{"formula": "As vacancy near the Al₂O₃/Ga-terminated GaAs(001) interface", "case": "1.7 Å into the GaAs from interface 1, the upper cation-terminated (001) face of GaAs against Al2O3", "xc": "TASK", "remark": "one site in one model; the defect moves or rebonds away from this site; includes a wider rearrangement of the stack; the same calculation in HSE06 missed its lab check", "E(-1/-3) − E_V, with E_V of GaAs [eV]": 0.90}